DFT results

Q: What does r²SCAN+rVV10 give for orthorhombic ordered ZnTe0.6Se0.4 [#17]?
A: The calculated energy gap is 1.56 eV.

Q: What does derived from the RPA on the spins' coupling (on r²SCAN+U's orbitals) give for monoclinic Tc(NH3)2O(OH)2 [#5]?
A: The energy gain of the best antiparallel spin arrangement over parallel alignment in the random phase approximation is 482 meV per magnetic atom.

Task: estimate the r2SCAN meta-GGA result for orthorhombic WMn2B4 [#71].
Answer: net magnetic moment μ 0.60 μ_B/atom

Task: estimate the r²SCAN+U result for monoclinic Cs3FeI3Br2F [#7].
Answer: calculated direct gap E_g^dir 1.25 eV

Q: What does r2SCAN meta-GGA give for monoclinic CuHfO3 [#4]?
A: The maximum atomic magnetic moment μ_max is 0.60 μB, the magnetization is 0.00 T and the energetic preference for ferromagnetism over the lowest-lying alternative ordering is -32 meV per magnetic atom.

Task: estimate the r2SCAN meta-GGA result for orthorhombic ZrMoGa3 [#67].
Answer: mass per unit volume 7.88 g/cm^3, E_hull (compound itself excluded from the hull) 96 meV per atom, cohesive energy E_c 4.33 eV per atom and density of states at the Fermi level 0.49 per eV per atom

Q: What does r²SCAN+rVV10 give for Fe2Au5As3 [Fmmm]?
A: The mean atomic volume is 17.8 Å^3/atom.

Task: estimate the r2SCAN meta-GGA result for SrW5Si3 [P4/nmm].
Answer: net magnetic moment μ 0.00 μ_B/atom

Task: estimate the r²SCAN+U result for monoclinic MgCd2FeSn2O8 [#5].
Answer: net magnetic moment μ 0.00 μ_B/atom

Q: What does r²SCAN+rVV10 give for monoclinic germanium(IV) selenide [#12]?
A: The net magnetic moment μ is 0.00 μ_B/atom.

Task: estimate the r²SCAN+rVV10 result for triclinic MnGaAlTe3Se [#1].
Answer: mean atomic volume 29.6 Å^3/atom

Task: estimate the HSE06 hybrid DFT result for triclinic B17C5 [#1].
Answer: calculated direct gap E_g^dir 4.17 eV

Q: What does r2SCAN meta-GGA give for orthorhombic La2MoO6 [#68]?
A: The mass per unit volume is 5.78 g/cm^3, the E_hull (compound itself excluded from the hull) is -56 meV per atom and the cohesive energy E_c is 6.57 eV per atom.

Task: estimate the r²SCAN+U result for monoclinic AgVF5 [#15] (remark: the magnetic order is undecided).
Answer: net magnetic moment μ 0.00 μ_B/atom

Task: estimate the r2SCAN meta-GGA result for monoclinic W3Ge2 [#12].
Answer: net magnetic moment μ 0.00 μ_B/atom

Q: What does r2SCAN meta-GGA give for monoclinic VMn5C3 [#10]?
A: The bulk elastic modulus is 161 GPa.